DFT results

Formula, Symmetry, Case, Method, Remark, Core-level Cu 2p binding-energy shift (relative to Cu on Al's site at charge -2) [eV]
α-Al₂O₃, "R3̄c, #167", "Cu interstitial defect next to a C-for-O substitution, charge -1, atom: Cu with 1 C at 1.89 Å, 5 O at 2.02 to 2.32 Å and 2 Al at 2.16 to 2.21 Å, part of the defect", PBEsol ΔSCF on r2SCAN geometries, "such values missed their lab check, which had only other elements", 1.56